First-principles data

| Formula | Symmetry | Case | Functional | Remark | Net magnetic moment [μB/atom] |
|---|---|---|---|---|---|
| VTaSnS₆ | P3̄1c | - | TM | - | 0.15 |
| IrPt₉Mg₂ | P4/mmm | - | PBEsol | doubtful | 0.07 |
| IrFeTaTi | F4̄3m | - | BLYP | - | 0.39 |
| GdPd3B | Pm-3m | - | TASK | - | 1.44 |
| NiCo₄Mn | P2/m | - | N12 | - | 1.66 |
| Mn₅B₂ | C2/c | - | HSE12s | doubtful: the result may owe much to the strain of another method's geometry | 2.31 |
| FeMnYSi₂ | C2 | - | PBEsol | - | 0.48 |
| Co₄Ir₂MoNb | Amm2 | - | r2SCAN | - | 0.40 |
| CrIr7 | Fm-3m | +3% biaxial strain in the (111) plane | PBEsol | - | 0.20 |
| Pt5Ni7 | P2 | - | r2SCAN | - | 0.60 |
| ZrMn3Pd12 | P4/mmm | - | r2SCAN | - | 0.90 |
| Co7Ni | P-6m2 | - | BEEF-vdW | - | 1.48 |
| AlCrF₆ | Fm3̄m | constrained to the MoAlF₆ lattice | HSE06 | - | 0.38 |
| TaSn₂MnO₈ | Immm | - | PBEsol | - | 0.33 |
| Pt₂CoFe | P4/mmm | - | LDA | - | 1.35 |
| MoTiHf₂O₈ | C2/m | - | r2SCAN | - | 0.17 |
| MnSeO₅ | C2/c | - | OFR2 | - | 0.43 |
| Mn2Rh5Cu | I4/mmm | - | r2SCAN | not the ground state | 0.08 |
| Hf2FeCo6 | C2/m | +2% biaxial strain in the (010) plane | PBEsol | - | 0.87 |
| Ag₃Co₅ | Pmm2 | constrained to the Co₅Pd₃ lattice | PBEsol | - | 1.01 |
| MgCd2Ni2O5 | Cm | - | PBEsol | - | 0.15 |
| tetragonal OsCoSr₂O₆ | - | - | HSE06 | - | 0.50 |
| Fe4NiGa2 | R-3m | +1.5% biaxial strain in the (0001) plane, other dimensions held | MS-B86bl | - | 1.34 |
| Mn₃ScS₄ | R3̄m | - | WC | - | 0.00 |